When W deposition on an W(110) substrate by thermal ALD with sequential exposures to WOCl4 and then (CH3)2NNH2 (doses: 10 Pa for 2 s then 100 Pa for 10 s, with 5 s purges) is calculated with a mean-field microkinetic model on RPBE//rev-vdW-DF2 (worse than guessing on published processes) (remark: this model missed its lab check; no growth of W; that may be false, as this functional puts deposition too far uphill), the net growth per cycle (GPC) of W at 100 °C is 0.00 atoms/nm², the net growth per cycle (GPC) of W at 200 °C is 0.00 atoms/nm² and the net growth per cycle (GPC) of W at 300 °C is 0.00 atoms/nm².